## Ni3Al5S (No. 166)
DFT-r2SCAN results
net moment: 0.00 μB per atom

## K2PbSnCl6 (P21/c)
r2SCAN+rVV10 results
shear modulus: 8 GPa
Young's modulus: 21 GPa